DFT results

Within r²SCAN+U+rVV10 shifted to the HSE06 gap, TlMnNpBr6 (P-31c, trigonal) is found to have a refractive index at 589 nm (across c) of 1.92 and a refractive index at 589 nm (along c) of 1.87. Within r2SCAN, Sc2RhIrAl4 (Amm2, orthorhombic) is found to have a colour CIELAB (L*) of 77, a colour CIELAB (a*) of 2, a colour CIELAB (b*) of 6 and a colour CIELAB (C*) of 6.